First-principles data

HSE06 run on Ta2W4Mo in Cm, (010) surface, 4.5 Å film (remark: doubtful: it includes the strain energy of another functional's geometry) finished: surface formation energy = 3.37 J m-2
PBEsol run on Fe-Pd-Au compound Fe2Pd6Au in #69, (010) surface plane, t_film = 11.4 Å finished: surface formation energy = 1.76 J m-2
HSE06 run on Nb3MoCN2 in Immm, (100) surface, 8.7 Å film (remark: doubtful: it includes the strain energy of another functional's geometry) finished: surface formation energy = 1.79 J m-2
HSE06 run on Mg3BN3 in #176, (0001) surface plane, t_film = 6.7 Å finished: surface formation energy = 0.71 J m-2